Calculated properties

gas-phase dissociative ionization e⁻ + SnMeF2 → SnF2⁺ + CH3 + 2 e⁻ by PBE0-D3(BJ)//ωB97X-D3(BJ) (remark: not checked against measurements) -> thermodynamic threshold (T = 0 K) 11.76 eV
diamond cubic Si, Fe_i-H_i complex, net spin 2 μB at charge +1 and 3 μB at charge 0, in a metastable form at charge +1 by HISS + one-dimensional multiphonon theory with HSE06 coupling (remark: such values missed their lab check badly, and real capture can be far faster) -> hole capture cross section by direct multiphonon emission at room temperature for the defect in charge state 0 8.1e-17 cm²
wurtzite ZnO with Li on 4.17% of the cation sites and Al on 4.17% of the cation sites, stress-free, one quasi-random Zn44Li2Al2O48 cell by PBEsol (remark: not checked against measurements) -> ε⊥^S (static, E ⊥ c) 9.61, ε33^S (static) 10.49
W(100) (bcc) + 8.1 at./nm² N (random deposition + anneal), mean of 2 samples, 161 Å² surface cell by r²SCAN + Boltzmann transport (remark: this method missed its lab check; the bare face reconstructs in this cell) -> drift-momentum loss fraction 1 − p on electron scattering (specular = 0) 0.821, resistivity increase due to surface scattering times film thickness, per surface, for thick films 15.98 μΩ cm nm
the reaction Ru(acac)2(CO)2* → Ru(acac)2(CO)* + CO* on Ru(0001) precovered with 5.7 NH per nm², 1.59 nm² cell, acac: acetylacetonate by RPBE//rev-vdW-DF2 -> ΔΔE_TS (covered − clean, each vs. gas phase) 0.92 eV
freestanding (111)-oriented Hf0.5Zr0.5O2 thin film 5 cation layers thick, cut from the ferroelectric orthorhombic Pca2_1 phase, polar axis c, Hf and Zr in alternate planes, at +3% biaxial strain, with 1 × (OH⁻ added on the positive face and H⁺ added on the negative face) per 48 Å² cell by r²SCAN+rVV10 (remark: not checked against measurements) -> mean bond distance from O to its 2 nearest-neighbor cations at the surface the polarization points toward 2.02 Å, ⟨q_Bader⟩ of O_2c at the positive polar surface -1.29 e, mean bond distance from O to its 3 nearest-neighbor cations at the surface the polarization points toward 2.16 Å, ⟨q_Bader⟩ of O_3c at the positive polar surface -1.33 e, mean bond distance from O to its 4 nearest-neighbor cations at the surface the polarization points toward 2.19 Å, ⟨q_Bader⟩ of O_4c at the positive polar surface -1.34 e
aqueous cleavage of the Si-O bond of Si(OSi(OH)3)(OH)2-OSi(OH)3 (a cluster model of SiO2) by HF2⁻, 3 further explicit waters, etchant at 1 mol/L, associative path by r²SCAN-D4/SMD//B3LYP-D4 (remark: this method missed its lab check; in ωB97M-V/SMD it lies below a neighboring minimum, so is no barrier from that side) -> Gibbs free energy of the second transition state (H transfer) relative to the separated reactants at 25 °C 7.5 kJ mol⁻¹
an interstitial N2 molecule in amorphous In-Zn oxide (In:Zn = 1:3), Fermi level at the conduction band minimum, against N2 gas by HSE06 (remark: a learned potential made the glass; not checked against measurements; without dispersion) -> formation energy SD over void-adjacent sites (net charge 0) 0.47 eV
AlCpI2 adsorbed on Al-terminated θ-CuAl2(001) by optB88-vdW//rev-vdW-DF2 (remark: the same calculation in rev-vdW-DF2 missed its lab check on binding energies; an adsorbate has partly split) -> harmonic-oscillator adsorption free energy at 10 Pa, 200 °C -0.95 eV, harmonic-oscillator adsorption free energy at 10 Pa, 300 °C -0.69 eV, harmonic-oscillator adsorption free energy at 10 Pa, 400 °C -0.43 eV
CH3CHCHC adspecies on the Al termination of RuAl(100) by r²SCAN+rVV10//rev-vdW-DF2 (remark: the same calculation in rev-vdW-DF2 missed its lab check) -> formation energy relative to CH4(g) and H2(g) 4.84 eV
Y+Nb co-substituted ZrO2 with the tetragonal P42/nmc structure (cation-site fractions: 6.25% Y, 6.25% Nb), stress-free, one quasi-random Zr28Y2Nb2O64 cell by HSE06 on r²SCAN+rVV10 geometries (remark: not checked against measurements) -> offset of the highest occupied level from that of the polar Pca2_1 phase, aligned at the anions -0.17 eV, CBO with respect to the polar Pca21 phase, aligned at the anions 0.00 eV
gas-phase dissociative ionization e⁻ + HMe-amd → CH3NHC(CH3)NCH2⁺ + H + 2 e⁻, parent molecule: N,N'-dimethylacetamidine by ωB97M-V//ωB97X-D3(BJ) -> thermodynamic threshold (T = 0 K) 9.27 eV
atomic hydrogen adsorbed on rhodium (111) with hydrogen preadsorbed at 11.9 atoms/nm², 1.01 nm² cell by rev-vdW-DF2 (remark: this method missed its lab check on clean surfaces) -> formation energy w.r.t. H2 gas -0.47 eV, adsorption energy difference from the bare surface (positive if weaker) 0.05 eV
the gas-phase dissociative electron attachment e⁻ + SiH2I → SiH2 + I⁻ by CCSD(T)//ωB97X-D3(BJ) (remark: not checked against measurements) -> thermodynamic threshold (T = 0 K) -0.75 eV
SiMe3Cl adsorbed on α-cristobalite SiO2(101) with 4.9 F per nm², coverage 0.61 per nm², intact by r²SCAN+rVV10 -> substrate deformation energy E_def,sub 0.01 eV, E_def(adsorbate) 0.01 eV, E_int between the deformed adsorbate and surface -0.47 eV, nonlocal dispersion contribution to the adsorption energy -0.26 eV
gas-phase dissociation AlH2(NMe3) → AlH2 + NMe3 by PBE0-D3(BJ)//ωB97X-D3(BJ) (remark: not checked against measurements) -> bond dissociation energy D_0 1.20 eV
beta-Si3N4 (space group P63/m), C_Si, charge +1, spin 1/2, about Cs symmetry, nucleus: N with 3 Si at 1.73 Å, 2.8 Å from the atom with the most spin, mean of 2 alike by r²SCAN on HSE06 geometries (remark: in a test radical the isotropic part was over 25% off the all-electron value) -> isotropic hyperfine parameter A_iso of ¹⁴N 1.42 MHz, ¹⁴N anisotropic hyperfine constant b (A∥ = a + 2b) 1.22 MHz
an isolated pair of neutral P and Pd atoms, lowest electronic state found, relative to the separate atoms by scalar-relativistic ωB97M-V (remark: not checked against measurements) -> interaction energy at a separation of 0.6 Å 728.5 eV, interaction energy at a separation of 0.7 Å 443.7 eV, interaction energy at a separation of 0.8 Å 276.1 eV, interaction energy at a separation of 0.9 Å 166.9 eV, interaction energy at a separation of 1 Å 100.2 eV, interaction energy at a separation of 1.1 Å 60.48 eV
gas-phase dissociative electron attachment e⁻ + SiCpF2 → SiCpF⁻ (rearranged) + F by CCSD(T)//ωB97X-D3(BJ) (remark: not checked against measurements) -> thermodynamic threshold (T = 0 K) 4.25 eV
the gas-phase reaction CF3Cl → CF2Cl + F by ωB97M(2)//PBE0-D3(BJ) -> bond dissociation enthalpy at 298 K 510.4 kJ mol⁻¹
reaction cyclo[CH2CH2CH2CH2CH]* → cyclo[CH2CH2CH2CHCH]* + H* on N-terminated ε-TaN(10-11) by rev-vdW-DF2 -> carbon-hydrogen distance in the activated complex (bond being broken) 1.50 Å, rigid-slab imaginary frequency at the first-order saddle point, given as a positive number 615 1/cm, net Bader charge of the adsorbate at the transition state -0.46 e, ZPE correction to Ea,fwd -0.12 eV
the gas-phase ion-pair formation e⁻ + Si(vinyl)Cl3 → SiCl3⁻ + C2H3⁺ + e⁻ by ωB97M-V//ωB97X-D3(BJ) (remark: not checked against measurements) -> thermodynamic threshold (T = 0 K) 9.78 eV
α-SnO, Fe_i by r²SCAN+rVV10 -> shortest Fe–O separation, defect charge +1 2.02 Å
amorphous Al2O3 surface with F at an areal density of 7.2 atoms/nm², Al atom (in C2H6Al; bonded to 2 C, and to 2 F of the surface) of reacted AlMe3 (split into C2H6Al (on F) and CH3 (on Al)), coverage 0.90 per nm² by HSE06 ΔSCF on r²SCAN+rVV10 geometries (remark: its lab check passed, but had no case like this; one small patch, and a learned potential made the glass; the surface is metastable, as it has a lower form; other products may be lower) -> binding energy offset of the aluminum 2p3/2 photoemission peak from the substrate's own peak -0.33 eV